{"formula": "PbO (lead oxide)", "case": "free-standing 2D crystal, on the lattice of SnO", "xc": "HSE06", "ionization potential (IP) [eV]": 5.65}